compound & system & method & remark & minimum E_seg with respect to an equivalent bulk RuAl site (negative if bound) [eV] \\
\hline
Al substituting for Ru at the Σ3 (112)[1-10] symmetric tilt grain boundary in CsCl-type RuAl & 1.15 solute atoms per nm² & RPBE & not checked against measurements & -0.64 \\